Calculated properties

| Formula | System | Functional | Remark | Result |
|---|---|---|---|---|
| the reaction SiH2I2* → SiH2I* + I* on Si/Ti-terminated C54-TiSi2(131) (axes a < b < c) | - | harmonic transition-state theory on RPBE//rev-vdW-DF2 | it probably has a faster way to split | log10 of the reverse rate constant in s⁻¹ at 300 °C, per site at unit coverages 1.5; log10 of the reactive uptake coefficient per gas-surface collision at T = 300 °C 0.0 |
| elementary step SiH₃SiHSiH₃* + * → SiH₃SiH* + SiH₃* on Si-terminated TaSi₂(101̄2) | - | harmonic transition-state theory on RPBE//rev-vdW-DF2 | the saddle has no imaginary mode on a rigid slab; the saddle is mainly another motion than the bond's breaking; further bonds break past the saddle | log10 of the reverse rate constant in s⁻¹ at 300 °C, per site at unit coverages 5.9 |
| the reaction OH* → H* + O* on Rh(111) precovered with 9.9 O per nm² | 1.01 nm² cell | harmonic transition-state theory on rev-vdW-DF2 | this method missed its lab check on clean surfaces' barriers; the layer rearranges into a higher form than its reference, and a lower one may exist; the search may have missed a lower arrangement of the layer; the products may have a lower form, or attract | log10 of the reverse rate constant in s⁻¹ at 300 °C, per site at unit coverages 8.8 |
| splitting of surface-bound BC into surface-bound B and C atoms on (111)-oriented, Si-terminated NiSi₂ | - | harmonic transition-state theory on optB88-vdW//rev-vdW-DF2 | the same calculation in rev-vdW-DF2 missed its lab check on barriers; a lower minimum than the products' lies just after the saddle | log10 of the reverse rate constant in s⁻¹ at 300 °C, per site at unit coverages 7.1 |